With r2SCAN shifted to the HSE06 gap, we obtain for Th2H2Se3 (No. 71) a calculated absorption onset relative to the band gap of 0.64 eV, a photon energy hν at the 10 per micron onset of direct absorption of 3.12 eV, a linear absorption coefficient (direct transitions, 589 nm) of 0.75 per μm and an ideal solar conversion efficiency of a 0.5 micron thick PV cell without phonon-assisted absorption of 12.8 %. With HSE, we obtain for YHS (No. 187) a calculated E_g (direct) of 3.06 eV and a calculated E_g^SOC of 2.50 eV. With r2SCAN+U+rVV10, we obtain for NaMn3I8 (No. 166) a mean atoms-in-molecules (AIM) basin volume for Na of 8.9 Å3, a mean atoms-in-molecules (AIM) basin volume for Mn of 13.5 Å3 and a mean atoms-in-molecules (AIM) basin volume for I of 44.7 Å3. Calculations on MgAl2Ge2 (P-3m1) with r²SCAN yield a modulus of rigidity of 38.2 GPa, an elastic modulus of 96.3 GPa, a Poisson's ratio of 0.26, a density ρ of 3.78 g/cm3, an inverse volume compressibility of 65.7 GPa and a universal elastic anisotropy (A_U) of 0.48. Calculations on VRh6Ir2 (No. 12) with r²SCAN yield a 3d orbital population per V atom (occupied states) of 3.8, an occupied V 3d band center relative to the Fermi level of -2.48 eV, a 4d orbital population per Rh atom (occupied states) of 8.2, an occupied Rh 4d band center relative to the Fermi level of -3.18 eV, a 5d orbital population per Ir atom (occupied states) of 7.8 and an occupied Ir 5d band center relative to the Fermi level of -3.71 eV. With r²SCAN, we obtain for ZrIrSn (No. 189) a modulus of rigidity of 69.0 GPa, an elastic modulus of 183 GPa, a Poisson's ratio of 0.32, a density ρ of 11.5 g/cm3, an inverse volume compressibility of 171 GPa and a universal elastic anisotropy (A_U) of 0.12. Calculations on (NH4)4P2O7 (No. 15) with r2SCAN+rVV10 yield a 2p orbital population per O atom (occupied states) of 5.1 and a centroid of the occupied O 2p PDOS (E_VBM = 0) of -2.27 eV. Calculations on Ba4Pt3O9 (No. 1) with r2SCAN shifted to the HSE06 gap yield a refractive index at 589 nm for light polarized at 21° to b of 2.19, a RI at 589 nm (50° from the c axis) of 2.21 and a refractive index n_a at 589 nm of 2.39. With r²SCAN, we obtain for La12InSi6 (No. 204) a K_0 of 41 GPa. Calculations on the 119Sn Mössbauer spectrum of Ti2Fe3Sn (No. 194) with r²SCAN yield a Sn IS vs. CaSnO3 or SnO2 of 1.47 mm/s, a quadrupole splitting (QS) at the Sn site of 0.62 mm/s, a principal component of the electric field gradient at the tin site of -7.42 ×10²¹ V/m² and a Sn-site field-gradient asymmetry parameter of 0.00. With r2SCAN+U, we obtain for CrSn2F11 (No. 45) a 3d orbital population per Cr atom (occupied states) of 3.8, a centroid of the occupied Cr 3d PDOS (E_VBM = 0) of -2.11 eV, a 5s orbital population per Sn atom (occupied states) of 0.5, a centroid of the occupied Sn 5s PDOS (E_VBM = 0) of -7.37 eV, a 5p orbital population per Sn atom (occupied states) of 0.7 and a centroid of the occupied Sn 5p PDOS (E_VBM = 0) of -4.92 eV. With r²SCAN, we obtain for lanthanum pyrosilicate (No. 12) a mean atoms-in-molecules (AIM) basin volume for La of 19.7 Å3, a mean atoms-in-molecules (AIM) basin volume for Si of 2.8 Å3 and a mean atoms-in-molecules (AIM) basin volume for O of 16.7 Å3. Calculations on FeNi4Cu2 (No. 12) with r²SCAN yield a second-order elastic constant C11 of 298 GPa, a second-order elastic constant C12 of 177 GPa, a second-order elastic constant C13 of 114 GPa, a second-order elastic constant C22 of 251 GPa, a second-order elastic constant C23 of 165 GPa and a second-order elastic constant C33 of 298 GPa. Calculations on Ba2YV3O11 (P21/c) with r2SCAN shifted to the HSE06 gap yield a static index of refraction (electronic only) of 1.96, an ion-clamped dielectric constant of 3.85, a refractive index at 589 nm of 2.01, a Δn (long-wavelength limit) of 0.066, an optical anisotropy Δn (589 nm) of 0.070 and an Abbe value of 30. With r²SCAN, we obtain for Cu3ZnW4O16 (No. 1) a valence-band separation E_v1 − E_v2 within the VBM spin channel of 0.15 eV. Calculations on the 121Sb Mössbauer spectrum of Pt2SnSb (No. 51) with r²SCAN yield an isomer shift (IS) at the Sb site relative to InSb of -0.08 mm/s, an electric quadrupole interaction parameter eQV_zz for antimony of 0.36 mm/s, a principal component of the electric field gradient at the antimony site of -0.83 ×10²¹ V/m² and a Sb-site field-gradient asymmetry parameter of 0.52. With r²SCAN, we obtain for Cu7Ga (No. 225) (remark: metallic, and in good metals electrons carry most of the heat) a κ_e (Wiedemann–Franz, 300 K) of 200 W/m-K, a ratio of bulk modulus to shear modulus of 2.86, a speed of sound (longitudinal) of 5.03 km/s, a transverse sound velocity of 2.45 km/s, an average sound velocity of 2.76 km/s, a Debye temperature θ_D of 361 K and a lower limit of lattice thermal conductivity of 1.1 W/m-K. With r²SCAN, we obtain for SrCu(SeO3)2 (C2/c) a principal component of the electric field gradient at the strontium site of 2.42 ×10²¹ V/m², a Sr-site field-gradient asymmetry parameter of 0.38, a Sr quadrupolar coupling magnitude of 17.9 MHz, a highest zero-field quadrupole resonance frequency of the Sr nuclei of 2.94 MHz, a principal component of the electric field gradient at the copper site of -5.99 ×10²¹ V/m² and a Cu-site field-gradient asymmetry parameter of 0.21. Calculations on Ba4BiAsO (No. 107) with r2SCAN+rVV10 yield a mean atoms-in-molecules (AIM) basin volume for Ba of 29.7 Å3, a mean atoms-in-molecules (AIM) basin volume for Bi of 61.0 Å3, a mean atoms-in-molecules (AIM) basin volume for As of 49.1 Å3 and a mean atoms-in-molecules (AIM) basin volume for O of 16.7 Å3. Calculations on Ag2IrO5 (No. 15) with r²SCAN yield a DOS(E_F) of 0.41 per eV per atom. With r²SCAN, we obtain for RbPd(SO4)2 (No. 12) a nearest-neighbour S–O distance of 1.45 Å, a nearest-neighbour Pd–O distance of 2.03 Å and a nearest-neighbour Rb–O distance of 2.96 Å. With r²SCAN, we obtain for calcium hexafluoroplumbate(IV) (No. 225) a mean Bader charge on calcium atoms of 1.73 e, a mean Bader charge on lead atoms of 2.57 e and a mean Bader charge on fluorine atoms of -0.72 e. Calculations on BaY2AgAu2In3 (No. 38) with r²SCAN yield a 450 nm reflectance of 56 %, a 550 nm reflectance of 55 %, a 633 nm reflectance of 58 % and a 650 nm reflectance of 59 %. Calculations on In8GaSn2 (Immm) with r²SCAN yield an In 5s projected DOS at the Fermi level (states/eV per In atom) of 0.13, an In 5p projected DOS at the Fermi level (states/eV per In atom) of 0.27, a Ga 4s projected DOS at the Fermi level (states/eV per Ga atom) of 0.093, a Ga 4p projected DOS at the Fermi level (states/eV per Ga atom) of 0.31, a Sn 5s projected DOS at the Fermi level (states/eV per Sn atom) of 0.097 and a Sn 5p projected DOS at the Fermi level (states/eV per Sn atom) of 0.34.